Computed values

Formula  Symmetry  System  Method  Remark  Result  lab value
B2 RuTi  Pm3̄m  -  DFT (LDA)  -  electronic DOS in a window of about ±0.2 eV centered on the Fermi energy 0.262 states/eV per atom; average band velocity magnitude at E_F 7.493 10⁵ m/s  -
beta-Mo₂N  -  -  DFT-PBE  -  electronic DOS in a window of about ±0.2 eV centered on the Fermi energy 0.677 states/eV per atom  -
NiO  -  isolated sheet, strained +2% along both in-plane axes  MS2  -  electronic DOS in a window of about ±0.2 eV centered on the Fermi energy 0.528 states/eV per atom; spin polarization near E_F -47.15 %; largest atomic spin magnetic moment 1.126 μ_B; energy relative to the unstrained structure 17.12 meV per atom; mean in-plane 2D stress (positive = tensile) 3.703 N/m  -
CoNiSi4  P4/mmm  +3% biaxial strain in the (001) plane, other dimensions held  DFT-PBE  -  electronic DOS in a window of about ±0.2 eV centered on the Fermi energy 0.203 states/eV per atom  -
CsCl-type NiAl  -  -  WC  -  electronic DOS in a window of about ±0.2 eV centered on the Fermi energy 0.420 states/eV per atom; average band velocity magnitude at E_F 7.319 10⁵ m/s  -
GaPb  C2/m  -  DFT-PBEsol  -  electronic DOS in a window of about ±0.2 eV centered on the Fermi energy 0.415 states/eV per atom; average band velocity magnitude at E_F 11.20 10⁵ m/s  -
SnCuS₂  P4mm  -  DFT (LDA)  -  electronic DOS in a window of about ±0.2 eV centered on the Fermi energy 0.362 states/eV per atom; average band velocity magnitude at E_F 5.907 10⁵ m/s  -
Zn₂CdPb  F4̄3m  -  PBE+D3(BJ)  doubtful  electronic DOS in a window of about ±0.2 eV centered on the Fermi energy 0.370 states/eV per atom  -
ordered Ge₀.₂Sn₀.₈C  R3m  -  r2SCAN+rVV10  -  electronic DOS in a window of about ±0.2 eV centered on the Fermi energy 0.339 states/eV per atom  -
tetrataenite (NiFe)  -  +5.4% shear, axes [110] and [001]  WC  -  electronic DOS in a window of about ±0.2 eV centered on the Fermi energy 0.655 states/eV per atom; average band velocity magnitude at E_F 4.469 10⁵ m/s; spin polarization near E_F -28.36 %; largest atomic spin magnetic moment 2.517 μ_B; energy relative to the unstrained structure 14.31 meV per atom; shear stress 7.650 GPa  unstrained Fe0.5Ni0.5 (alloy, Fm-3m): ordered moment = 2.6 μB (for Fe, neutron diffraction and magnetometry)
SrSi₂  I4/mmm  -  DFT-PBE  -  electronic DOS in a window of about ±0.2 eV centered on the Fermi energy 0.430 states/eV per atom; average band velocity magnitude at E_F 5.135 10⁵ m/s; single-crystal elastic constant C11 44.82 GPa; single-crystal elastic constant C12 17.20 GPa; single-crystal elastic constant C13 -3.60 GPa; single-crystal elastic constant C33 120.2 GPa  -
ordered W₀.₅Mo₀.₅N  P6̄m2  +3.6% shear, axes [11̄00] and [0001]  optB88-vdW  -  electronic DOS in a window of about ±0.2 eV centered on the Fermi energy 0.438 states/eV per atom  -
RuRh  C2  biaxial ε_∥ = +1%, (010) plane  DFT-r2SCAN  -  electronic DOS in a window of about ±0.2 eV centered on the Fermi energy 0.962 states/eV per atom; mean biaxial stress (tension positive) 5.992 GPa  -
Ni₂Cu₃Al₃  C2/m  +3% biaxial strain parallel to (010), zero out-of-plane strain  r2SCAN+rVV10  -  electronic DOS in a window of about ±0.2 eV centered on the Fermi energy 0.341 states/eV per atom  -
Pd₃Ni₃GeSi₂  P6̄  biaxial ε_∥ = -2%, (0001) plane  DFT-PBE  -  electronic DOS in a window of about ±0.2 eV centered on the Fermi energy 0.264 states/eV per atom  -
HfZrSe₂Te₂  P3̄m1  +3% biaxial strain parallel to (0001), zero out-of-plane strain  DFT (LDA)  -  electronic DOS in a window of about ±0.2 eV centered on the Fermi energy 0.263 states/eV per atom  -
ordered Nb₀.₂₅Ta₀.₇₅  P4/mmm  -  LDA (VWN)  -  electronic DOS in a window of about ±0.2 eV centered on the Fermi energy 1.381 states/eV per atom; average band velocity magnitude at E_F 5.195 10⁵ m/s  -
PdPt₃SiGe₃  Pm  in the unit cell of PdNi₃SiGe₃  DFT-PBEsol  -  electronic DOS in a window of about ±0.2 eV centered on the Fermi energy 0.207 states/eV per atom  -
TaTiCN  P4/mmm  -  DFT (LDA)  -  electronic DOS in a window of about ±0.2 eV centered on the Fermi energy 0.335 states/eV per atom; average band velocity magnitude at E_F 8.099 10⁵ m/s  -
Ba₂RuSnO₆  P4/mmm  uniaxially strained by +2% along [100]  DFT-PBE  -  electronic DOS in a window of about ±0.2 eV centered on the Fermi energy 0.325 states/eV per atom; spin polarization near E_F -56.02 %; largest atomic spin magnetic moment 1.490 μ_B; energy relative to the unstrained structure 3.586 meV per atom; longitudinal stress in uniaxial tension (+) or compression (−) 4.153 GPa  -
FePdCo₂  I4/mmm  biaxial ε_∥ = +1.2%, (001) plane  DFT-PBEsol  -  electronic DOS in a window of about ±0.2 eV centered on the Fermi energy 0.977 states/eV per atom; average band velocity magnitude at E_F 3.253 10⁵ m/s; spin polarization near E_F -70.34 %; largest atomic spin magnetic moment 2.775 μ_B; energy relative to the unstrained structure 2.825 meV per atom; mean biaxial stress (tension positive) 3.019 GPa  -
In2GaAlSe6  R3  -  DFT-PBEsol  doubtful  electronic DOS in a window of about ±0.2 eV centered on the Fermi energy 0.019 states/eV per atom  -
MnCoPtNi  Pmm2  -  TPSS  -  electronic DOS in a window of about ±0.2 eV centered on the Fermi energy 0.859 states/eV per atom; average band velocity magnitude at E_F 2.859 10⁵ m/s; spin polarization near E_F -26.40 %; largest atomic spin magnetic moment 3.304 μ_B  -
Pt₂Si  P6₃/mmc  under 12 GPa  r2SCAN+rVV10  -  electronic DOS in a window of about ±0.2 eV centered on the Fermi energy 0.385 states/eV per atom  -
Pb4C3Ge  P-4m2  -  rSCAN  -  electronic DOS in a window of about ±0.2 eV centered on the Fermi energy 0.187 states/eV per atom  -
Nb₄Te₃  R3̄m  in the unit cell of Bi₄Te₃  r2SCAN+rVV10  doubtful  electronic DOS in a window of about ±0.2 eV centered on the Fermi energy 0.613 states/eV per atom  -
YNbSe4  P-6m2  -  DFT (LDA)  -  electronic DOS in a window of about ±0.2 eV centered on the Fermi energy 1.117 states/eV per atom  -
BiCu₂Sn  Pmmn  -  DFT-PBEsol  -  electronic DOS in a window of about ±0.2 eV centered on the Fermi energy 0.386 states/eV per atom  -
ordered Ta₀.₅Nb₀.₅N  P6̄m2  biaxial ε_∥ = +2%, (0001) plane  DFT-PBEsol  -  electronic DOS in a window of about ±0.2 eV centered on the Fermi energy 0.215 states/eV per atom; average band velocity magnitude at E_F 4.660 10⁵ m/s  -
LiBSeTe  Pmm2  -  DFT-PBEsol  -  electronic DOS in a window of about ±0.2 eV centered on the Fermi energy 0.162 states/eV per atom; average band velocity magnitude at E_F 3.665 10⁵ m/s  -
TeMoN₂Br₂  P6̄m2  -  WC  doubtful  electronic DOS in a window of about ±0.2 eV centered on the Fermi energy 0.474 states/eV per atom; largest atomic spin magnetic moment 0.004 μ_B  -
CdRuPBi  R3m  -  DFT-PBE  -  electronic DOS in a window of about ±0.2 eV centered on the Fermi energy 0.591 states/eV per atom; average band velocity magnitude at E_F 4.706 10⁵ m/s  -